Computed values

According to r2SCAN, an O atom (bonded to 3 Ga; 2.71 Å from the defect) at an O vacancy (charge +2; the missing O was bonded to 1 Ga and 2 Zn; nearest metals Zn at 2.2 Å, Zn at 2.4 Å, Ga at 2.5 Å, Ga at 2.7 Å and Ga at 2.7 Å) in non-crystalline InGaZnO4 formed by cooling at 270 kelvin per picosecond (remark: not checked against measurements; a learned potential made the glass; includes a lasting rearrangement of the glass; without the cell's charged background, about 0.2 eV higher per unit of positive charge; with the core hole its sign may differ) has an O 1s binding energy shift in the initial-state approximation, relative to the O mean in the pristine film of -0.30 eV and an initial-state contribution to the O 1s binding energy shift, referenced to the same atom with no defect present of 0.24 eV.